Calculated properties

| compound | space group | system | theory | remark | result |
|---|---|---|---|---|---|
| Rh4Pb5 | Fmmm | r2SCAN structure, axes a < b < c | r2SCAN with spin–orbit coupling | - | areal ballistic conductance for transport normal to the (001) plane 0.293 ×10¹⁵ S/m²; areal ballistic conductance for transport normal to the (100) plane 0.199 ×10¹⁵ S/m²; areal ballistic conductance for transport normal to the (010) plane 0.199 ×10¹⁵ S/m²; areal ballistic conductance for transport normal to the (110) plane 0.207 ×10¹⁵ S/m²; areal ballistic conductance for transport normal to the (101) plane 0.206 ×10¹⁵ S/m²; areal ballistic conductance for transport normal to the (011) plane 0.223 ×10¹⁵ S/m² |
| orthorhombic Ta2NiSe5 | - | r2SCAN structure, axes a < b < c | PBEsol | without dispersion, so weakly bound layers or chains may lie too far apart | areal ballistic conductance for transport normal to the (111) plane 0.131 ×10¹⁵ S/m² |
| TiSb2 | I4/mcm | r2SCAN structure | HSE06 | - | areal ballistic conductance for transport normal to the (001) plane 0.116 ×10¹⁵ S/m²; areal ballistic conductance for transport normal to the (100) plane 0.0962 ×10¹⁵ S/m²; areal ballistic conductance for transport normal to the (110) plane 0.0951 ×10¹⁵ S/m²; areal ballistic conductance for transport normal to the (101) plane 0.112 ×10¹⁵ S/m²; areal ballistic conductance for transport normal to the (111) plane 0.111 ×10¹⁵ S/m² |
| SrNiSn3 | I4mm | r2SCAN structure | r2SCAN | - | areal ballistic conductance for transport normal to the (001) plane 0.316 ×10¹⁵ S/m²; areal ballistic conductance for transport normal to the (100) plane 0.394 ×10¹⁵ S/m²; areal ballistic conductance for transport normal to the (110) plane 0.391 ×10¹⁵ S/m²; areal ballistic conductance for transport normal to the (101) plane 0.392 ×10¹⁵ S/m²; areal ballistic conductance for transport normal to the (111) plane 0.392 ×10¹⁵ S/m² |
| Ba3Hg10In | Immm | r2SCAN structure, axes a < b < c | r2SCAN | - | areal ballistic conductance for transport normal to the (001) plane 0.270 ×10¹⁵ S/m²; areal ballistic conductance for transport normal to the (100) plane 0.288 ×10¹⁵ S/m²; areal ballistic conductance for transport normal to the (010) plane 0.221 ×10¹⁵ S/m²; areal ballistic conductance for transport normal to the (110) plane 0.280 ×10¹⁵ S/m²; areal ballistic conductance for transport normal to the (101) plane 0.292 ×10¹⁵ S/m²; areal ballistic conductance for transport normal to the (011) plane 0.241 ×10¹⁵ S/m² |
| CaRh2Ge2 | I4/mmm | - | TASK | not checked against measurements | areal ballistic conductance for transport normal to the (001) plane 0.471 ×10¹⁵ S/m²; areal ballistic conductance for transport normal to the (100) plane 0.378 ×10¹⁵ S/m²; areal ballistic conductance for transport normal to the (110) plane 0.378 ×10¹⁵ S/m²; areal ballistic conductance for transport normal to the (101) plane 0.401 ×10¹⁵ S/m²; areal ballistic conductance for transport normal to the (111) plane 0.386 ×10¹⁵ S/m²; mean ballistic G/A, averaged over all planes 0.413 ×10¹⁵ S/m² |
| Zr5Sb3S | P6_3/mcm | r2SCAN structure | LAK | - | areal ballistic conductance for transport normal to the (0001) plane 0.388 ×10¹⁵ S/m²; areal ballistic conductance for transport normal to the (10-10) plane 0.246 ×10¹⁵ S/m²; areal ballistic conductance for transport normal to the (11-20) plane 0.250 ×10¹⁵ S/m²; areal ballistic conductance for transport normal to the (10-11) plane 0.354 ×10¹⁵ S/m² |
| Nb4N5 | I4/m | r2SCAN structure | LAK | - | areal ballistic conductance for transport normal to the (001) plane 0.754 ×10¹⁵ S/m²; areal ballistic conductance for transport normal to the (100) plane 0.250 ×10¹⁵ S/m²; areal ballistic conductance for transport normal to the (110) plane 0.265 ×10¹⁵ S/m²; areal ballistic conductance for transport normal to the (101) plane 0.686 ×10¹⁵ S/m²; areal ballistic conductance for transport normal to the (111) plane 0.636 ×10¹⁵ S/m² |
| Heusler ScCu2Ga | - | r2SCAN structure | PBEsol | - | areal ballistic conductance for transport normal to the (001) plane 0.570 ×10¹⁵ S/m²; areal ballistic conductance for transport normal to the (110) plane 0.580 ×10¹⁵ S/m²; areal ballistic conductance for transport normal to the (111) plane 0.616 ×10¹⁵ S/m² |
| YPdGa | Pnma | r2SCAN structure, axes b < a < c | PBEsol | - | areal ballistic conductance for transport normal to the (001) plane 0.376 ×10¹⁵ S/m²; areal ballistic conductance for transport normal to the (100) plane 0.530 ×10¹⁵ S/m²; areal ballistic conductance for transport normal to the (010) plane 0.522 ×10¹⁵ S/m²; areal ballistic conductance for transport normal to the (110) plane 0.545 ×10¹⁵ S/m²; areal ballistic conductance for transport normal to the (101) plane 0.480 ×10¹⁵ S/m²; areal ballistic conductance for transport normal to the (011) plane 0.490 ×10¹⁵ S/m² |
| Mg2Rh | I4/mmm | - | LAK | not checked against measurements | areal ballistic conductance for transport normal to the (001) plane 0.650 ×10¹⁵ S/m²; areal ballistic conductance for transport normal to the (100) plane 0.554 ×10¹⁵ S/m²; areal ballistic conductance for transport normal to the (110) plane 0.486 ×10¹⁵ S/m²; areal ballistic conductance for transport normal to the (101) plane 0.547 ×10¹⁵ S/m²; areal ballistic conductance for transport normal to the (111) plane 0.506 ×10¹⁵ S/m²; mean ballistic G/A, averaged over all planes 0.567 ×10¹⁵ S/m² |
| CsCl-type OsAl | - | - | PBEsol | not checked against measurements | areal ballistic conductance for transport normal to the (001) plane 1.27 ×10¹⁵ S/m²; areal ballistic conductance for transport normal to the (110) plane 1.38 ×10¹⁵ S/m²; areal ballistic conductance for transport normal to the (111) plane 1.40 ×10¹⁵ S/m²; mean ballistic G/A, averaged over all planes 1.36 ×10¹⁵ S/m² |
| LuNiC2 | Amm2 | - | RPBE | not checked against measurements; the lattice has imaginary phonons at 295 K in one or more functionals | areal ballistic conductance for transport normal to the (111) plane 0.426 ×10¹⁵ S/m²; mean ballistic G/A, averaged over all planes 0.356 ×10¹⁵ S/m² |
| LiCo6Ge6 | P6/mmm | r2SCAN structure | LAK | - | areal ballistic conductance for transport normal to the (0001) plane 0.836 ×10¹⁵ S/m²; areal ballistic conductance for transport normal to the (10-10) plane 0.225 ×10¹⁵ S/m²; areal ballistic conductance for transport normal to the (11-20) plane 0.227 ×10¹⁵ S/m²; areal ballistic conductance for transport normal to the (10-11) plane 0.474 ×10¹⁵ S/m² |
| LaPd | Cmcm | - | r2SCAN | not checked against measurements | areal ballistic conductance for transport normal to the (111) plane 0.658 ×10¹⁵ S/m²; mean ballistic G/A, averaged over all planes 0.613 ×10¹⁵ S/m² |
| ZrCuGeAs | P4/nmm | r2SCAN structure | r2SCAN with spin–orbit coupling | - | areal ballistic conductance for transport normal to the (001) plane 0.110 ×10¹⁵ S/m²; areal ballistic conductance for transport normal to the (100) plane 0.245 ×10¹⁵ S/m²; areal ballistic conductance for transport normal to the (110) plane 0.211 ×10¹⁵ S/m²; areal ballistic conductance for transport normal to the (101) plane 0.233 ×10¹⁵ S/m²; areal ballistic conductance for transport normal to the (111) plane 0.207 ×10¹⁵ S/m² |
| Li2IrIn | F-43m | - | r2SCAN | not checked against measurements | areal ballistic conductance for transport normal to the (001) plane 0.663 ×10¹⁵ S/m²; areal ballistic conductance for transport normal to the (110) plane 0.640 ×10¹⁵ S/m²; areal ballistic conductance for transport normal to the (111) plane 0.635 ×10¹⁵ S/m²; mean ballistic G/A, averaged over all planes 0.650 ×10¹⁵ S/m² |
| Sr3Tl5 | Cmcm | r2SCAN structure, axes b < a < c | PBEsol | - | areal ballistic conductance for transport normal to the (111) plane 0.260 ×10¹⁵ S/m² |
| LiIr | P-6m2 | - | r2SCAN with spin–orbit coupling | not checked against measurements | areal ballistic conductance for transport normal to the (0001) plane 0.0984 ×10¹⁵ S/m²; areal ballistic conductance for transport normal to the (10-10) plane 0.935 ×10¹⁵ S/m²; areal ballistic conductance for transport normal to the (11-20) plane 0.953 ×10¹⁵ S/m²; areal ballistic conductance for transport normal to the (10-11) plane 0.829 ×10¹⁵ S/m²; mean ballistic G/A, averaged over all planes 0.746 ×10¹⁵ S/m² |
| NiAs-type IrSn | - | r2SCAN structure | r2SCAN with spin–orbit coupling | - | areal ballistic conductance for transport normal to the (0001) plane 0.579 ×10¹⁵ S/m²; areal ballistic conductance for transport normal to the (10-10) plane 0.720 ×10¹⁵ S/m²; areal ballistic conductance for transport normal to the (11-20) plane 0.705 ×10¹⁵ S/m²; areal ballistic conductance for transport normal to the (10-11) plane 0.672 ×10¹⁵ S/m² |
| Zr5Al3C | P6_3/mcm | r2SCAN structure | HSE06 | - | areal ballistic conductance for transport normal to the (0001) plane 0.778 ×10¹⁵ S/m²; areal ballistic conductance for transport normal to the (10-10) plane 0.231 ×10¹⁵ S/m²; areal ballistic conductance for transport normal to the (11-20) plane 0.231 ×10¹⁵ S/m²; areal ballistic conductance for transport normal to the (10-11) plane 0.630 ×10¹⁵ S/m² |
| Ca5Cu2Cd | I4/mcm | r2SCAN structure | PBEsol | - | areal ballistic conductance for transport normal to the (001) plane 0.281 ×10¹⁵ S/m²; areal ballistic conductance for transport normal to the (100) plane 0.362 ×10¹⁵ S/m²; areal ballistic conductance for transport normal to the (110) plane 0.360 ×10¹⁵ S/m²; areal ballistic conductance for transport normal to the (101) plane 0.348 ×10¹⁵ S/m²; areal ballistic conductance for transport normal to the (111) plane 0.358 ×10¹⁵ S/m² |
| Pd2Ga | Pnma | r2SCAN structure, axes b < a < c | r2SCAN with spin–orbit coupling | - | areal ballistic conductance for transport normal to the (111) plane 0.590 ×10¹⁵ S/m² |
| Ni2AuSn4 | R-3m | r2SCAN structure | r2SCAN | - | areal ballistic conductance for transport normal to the (0001) plane 0.424 ×10¹⁵ S/m²; areal ballistic conductance for transport normal to the (10-10) plane 0.673 ×10¹⁵ S/m²; areal ballistic conductance for transport normal to the (11-20) plane 0.650 ×10¹⁵ S/m²; areal ballistic conductance for transport normal to the (10-11) plane 0.671 ×10¹⁵ S/m² |